First-principles data

Q: What does PBEsol+D3 give for Ga2AlInP3As (space group Pm)?
A: The ΔH_mix relative to InGa3P3As (Amm2) and InAl3P3As (Amm2) is -0.849 meV per atom.